DFT results

* V$_{8}$CrMo$_{3}$ (C2/m, No. 12), +1.5% biaxial strain in (100), no Poisson relaxation: r²SCAN mean distance to the nearest neighbour 2.576 Å, shortest distance from V to its first shell of neighbours 2.550 Å, longest distance from V to its first shell of neighbours 3.112 Å
* tetragonal Cu$_{2}$CdGeSe$_{4}$, ε$_{biax}$ = -1.5% in the (100) plane: HSE06 calculated smallest direct gap 0.932 eV, energy relative to the unstrained cell 2.185 meV/atom, mean in-plane stress, positive in tension -0.991 GPa; vs experiment: unstrained Cu2CdGeSe4 (α, stannite type, I-42m): band gap 1.29 eV
* KRuO3 (P21/c): PBEsol volume 19.6 Å³/atom
* CaAu$_{4}$In$_{2}$ (I4/mmm, No. 139): N12 density of states within about 0.2 eV of the Fermi level 0.291 states/eV per atom
* KU$_{2}$Se$_{6}$ (Immm, No. 71): PBEsol+SOC net moment 0.30 μB/atom
* Zn2SiAs3 (Cm): MACE-MPA-0 (machine-learned potential) energy of formation -0.14 eV/atom
* YSc$_{2}$In$_{3}$N$_{6}$ (Cm, No. 8): LDA (remark: doubtful) hole mass (harmonic mean over directions) 0.600 m_e
* HgSb2SeSCl2 (Cm), -2% biaxial strain in the (100) plane: GW (G₀W₀@HSE06) calculated smallest direct gap 2.404 eV
* α-nitrogen (N), [001]–[110] shear strain: +2.25%: HSE06+D3(BJ) mean electron mass 1.52 m_e
* V$_{2}$NbIr$_{3}$ (P4/mmm, No. 123): HSEsol elastic constant C33 503.5 GPa, elastic constant C44 166.2 GPa, Poisson's ratio (Hill average) 0.317, longitudinal speed of sound in a polycrystal 5.672 km/s, transverse speed of sound in a polycrystal 2.938 km/s, elastic Debye temperature 407.3 K
* FeCo6Ni2 (Immm): MACE-MPA-0 (machine-learned potential) shear modulus (Hill average) 95.55 GPa, Young's modulus (Hill average) 245.6 GPa, Poisson's ratio (Hill average) 0.285, longitudinal speed of sound in a polycrystal 6.014 km/s, transverse speed of sound in a polycrystal 3.296 km/s, elastic Debye temperature 491.2 K
* C$_{2}$H$_{6}$Cl$_{5}$TaTe (Cmc2$_{1}$, No. 36), pressure: 4 GPa: MACE-MPA-0+D3(BJ) (machine-learned potential) (remark: without LO-TO splitting) top optical phonon 3167 cm-1